Task: estimate the r²SCAN result for Al3 Hf1 Pd4 in No. 166.
Answer: Fermi-level DOS including spin-orbit effects 0.44 per eV per atom